First-principles data

- α-quartz SiO<sub>2</sub> (P3<sub>2</sub>21, trigonal), defect pair of fluorine replacing oxygen and boron replacing silicon: hybrid DFT (HSE06) pairing energy (B<sub>Si</sub>[-1] + F<sub>O</sub>[+1] -> (B<sub>Si</sub>–F<sub>O</sub>)[0], positive means attraction) 3.21 eV
- InP, magnesium replacing indium: hybrid DFT (HSE06) net magnetic moment of the defect with charge -1 0 Bohr magnetons
- NbRh<sub>2</sub>Cu(100) slab (P4/mmm, tetragonal), terminated by RhCu over NbRh: DFT (r2SCAN) work function φ 4.5 eV
- BaZn2Si2O7 (Cmcm), Ba vacancy: r²SCAN with HSE06 band edges (remark: further charges may be stable) zero-phonon transition energy for electron capture by the q = -1 defect 3.38 eV, Franck-Condon shift d<sub>FC</sub> for capture of an electron by a center of charge -1 1.41 eV, mean phonon energy ħω for electron capture at q = -1 68 meV, lower limit on the Huang–Rhys factor for electron capture by a center of charge -1 20.7, classical ΔE<sub>b</sub> for nonradiative electron capture at charge -1 0.69 eV, PL peak position for radiative electron capture by the -1 charge state 1.97 eV
- Ag<sub>2</sub>InBS<sub>4</sub> (I-4, tetragonal), vacant sulfur site, at the allowed chemical potentials that minimize its formation energy: r²SCAN with HSE06 band edges formation energy E<sub>f</sub> of the defect with charge +2 for a Fermi level at the top of the valence band 0.27 eV, formation energy E<sub>f</sub> of the defect with charge +1 for a Fermi level at the top of the valence band 1.68 eV, formation energy E<sub>f</sub> of the defect with charge 0 for a Fermi level at the top of the valence band 1.15 eV
- Cu<sub>6</sub>SnWSe<sub>8</sub>(100) slab (F-43m, cubic), terminated by a half-occupied layer of Cu<sub>2</sub>Sn over 4 Se, from the bulk band edges: DFT (r2SCAN) EA 4.7 eV
- Ta<sub>3</sub>GaC<sub>2</sub>(0001) slab (P6<sub>3</sub>/mmc, hexagonal), terminated by Ga over Ta and, on the other side, terminated by Ta over C: DFT (r2SCAN) average surface energy 2.56 J m-2, half the trace of the mean surface stress tensor (tensile positive) 1.0 N/m
- BaSr<sub>3</sub>Ti<sub>4</sub>O<sub>12</sub>(110) slab (I4mm, tetragonal), terminated by a half-occupied layer of O over BaSrTi<sub>2</sub>O<sub>2</sub>, from the bulk band edges: hybrid DFT (HSE06) EA 3.5 eV
- LiInMo3O8 (P3m1), Mo on In's site: r²SCAN with HSE06 band edges (remark: further charges may be stable) number of unpaired electrons per defect of charge +2 1, number of unpaired electrons per defect of charge +1 2, number of unpaired electrons per defect of charge 0 3
- Hf<sub>5</sub>TiN<sub>6</sub>(001) slab (C2/m, monoclinic), terminated by a half-occupied layer of Hf over 3 N: DFT (r2SCAN) surface relaxation Δz of the outer Hf atoms (relative to the slab center, outward positive) -0.21 Å
- alpha-Bi2O2(SeO3) (Aem2), N on O's site, site 8d at 0.42 0.15 0.17: r²SCAN+rVV10 with HSE06 band edges PL band width W(300 K) for electron capture by the 0 state 0.59 eV
- Cr (Pm-3n), (111) surface, ending in half a plane of Cr over Cr: DFT (r2SCAN) E<sub>surf</sub> 3.9 J m-2 [expt.: Cr (bcc, Im-3m): mean surface energy = 2.2 J/m²]
- KLiZnP<sub>2</sub>O<sub>7</sub>(110) slab (Pmc2<sub>1</sub>, orthorhombic), terminated by a half-occupied layer of K over 2 O: DFT (r2SCAN) offset of occupied surface levels above the VB edge 0.48 eV, depth of empty surface states below the conduction band minimum 0.19 eV, isotropic part of the surface stress tensor (positive for tension) 0.0 N/m
- Hf<sub>2</sub>NiAl<sub>8</sub>(001) slab (P4/mmm, tetragonal), terminated by 2 Al over Ni: DFT (r2SCAN) work function φ 3.7 eV
- CaTe<sub>2</sub> (Pa-3, cubic), bromine replacing tellurium: r²SCAN+rVV10 with HSE06 band edges PL band width W(300 K) for electron capture by the 0 state 0.33 eV
- Ti<sub>x</sub>Mg<sub>1−x</sub>B<sub>2</sub> (x = 0.75) (P6/mmm, hexagonal), substitutionally disordered alloy: DFT (r2SCAN) volume per atom 9 Å³/atom
- Li4NpO5 (I4/m), (110) surface, ending in Li over O and Li, from the bulk band edges: DFT (r2SCAN) EA 3.1 eV
- beta-NaCaAlF<sub>6</sub>: DFT (r2SCAN) E<sub>hull</sub> 0.0 meV/atom, energy of cohesion 5.16 eV atom⁻¹, density 2.92 g/cc
- LiBeP (P4/nmm, tetragonal), aluminum replacing beryllium, at the allowed chemical potentials that minimize its formation energy: r²SCAN with HSE06 band edges formation energy E<sub>f</sub> of the defect with charge +1 for a Fermi level at the top of the valence band 0.08 eV, formation energy E<sub>f</sub> of the defect with charge 0 for a Fermi level at the top of the valence band 1.83 eV
- VWTe4 (Cm): r²SCAN+rVV10 formation energy from the elements -0.2 eV atom⁻¹
- La<sub>5</sub>O<sub>2</sub>NS<sub>4</sub>(201) slab (C2/m, monoclinic), terminated by S over O, from the bulk band edges: hybrid DFT (HSE06) EA 3.1 eV
- AgHg<sub>2</sub>BS<sub>4</sub> (Pmn2<sub>1</sub>, orthorhombic), hydrogen at an interstitial site, at the allowed chemical potentials that minimize its formation energy: r²SCAN with HSE06 band edges midgap formation energy 0.75 eV
- ZrMo<sub>2</sub>O<sub>8</sub> (P-3m1, trigonal), paired Mo-on-Zr and Zr-on-Mo antisites, charge: 0: r²SCAN+rVV10 close anti-site pair energy 3.42 eV
- ilmenite MgSnO<sub>3</sub>, native tin interstitial: r²SCAN with HSE06 band edges number of unpaired electrons per defect of charge +4 0.00, number of unpaired electrons per defect of charge +3 1, number of unpaired electrons per defect of charge +2 0.00, number of unpaired electrons per defect of charge 0 0.00